In experiments on undoped ZnTe (F-43m), the band gap is 2.26 eV (298 K).
Task: estimate the AM05 result for Ag substituting for Zn in ZnTe (P6422) (1 in 12).
Answer: calculated largest energy gap near the Fermi level 0.464 eV and calculated electronic gap between occupied and empty levels 0.000 eV

Task: estimate the r²SCAN+SOC result for Ca<sub>2</sub>Pt<sub>2</sub>In (100) (C2/c) (t<sub>film</sub> = 9.7 Å).
Answer: DOS within ~0.2 eV of E<sub>F</sub> 0.491 states/eV per atom

Task: estimate the HSE06 result for La<sub>2</sub>Sc<sub>2</sub>Bi<sub>2</sub>P (I4/mmm) (remark: doubtful: it includes the strain energy of another functional's geometry).
Answer: formation energy per atom -1.2 eV atom⁻¹

Q: What does WC give for Cu<sub>2</sub>InAlTe<sub>4</sub> (I-42m) (remark: doubtful: it includes the strain energy of another functional's geometry)?
A: The formation energy per atom is -0.2 eV atom⁻¹.

Q: What does PBEsol give for MgRh<sub>2</sub>Ni (I-4m2) (remark: without LO-TO splitting)?
A: The highest Γ-point phonon frequency is 337 cm-1.

Task: estimate the PBEsol result for a slab cut parallel to the (010) plane of Ru<sub>3</sub>Ga<sub>2</sub>Al (approximately 13 Å thick, {110} in cubic notation, with silicon replacing the outermost gallium).
Answer: DOS within ~0.2 eV of E<sub>F</sub> 0.778 states/eV per atom

Q: What does SOGGA give for the neutral vanadium self-interstitial in Ba<sub>3</sub>Hf<sub>2</sub>VO<sub>9</sub> (P-3m1) (cell size N<sub>atoms</sub> = 30) (remark: doubtful)?
A: The DOS within ~0.4 eV of E<sub>F</sub> is 0.239 states/eV per atom.

Task: estimate the LDA result for WMo2SSe5 (Cm).
Answer: hole effective mass m<sub>h</sub>* harmonically averaged over directions 0.916 m_e